Crystal & Space group & Functional & Reflectance (450 nm) [%] & Reflectance (550 nm) [%] & Reflectance (633 nm) [%] & Reflectance (650 nm) [%] \\
\hline
TiNbIn2 & P4/mmm & r2SCAN & 43 & 47 & 50 & 51 \\